At the PBEsol with a finer k-mesh on r2SCAN+rVV10 geometries level, a T-phase (P4mm) PbTiO3 (001) layer between two grounded Cr (001) contacts (16 cation planes thick, ending in TiO2 below and PbO above, bcc Cr strained to fit the film, abrupt single-domain model) (remark: not checked against measurements; an energy is sensitive to spin) shows an energy asymmetry between the polar states, E(P_up) − E(P_down) of 0.87 J/m2.